DFT results

1. diamond-cubic Ge, substitutional iridium dopant, at the measured lattice, charge +1, atom: Ir with 4 Ge at 2.38 Å, part of the defect: r2SCAN ΔSCF (remark: such values missed their lab check, which had only other elements; the reference defect: the ground state's spin is unsure; one k-point can split like atoms by about 0.3 eV; the frozen core may make Ir's shifts too large) Ir 4f BE shift due to initial-state effects, relative to the Ir-on-Ge defect at q = -1 0.79 eV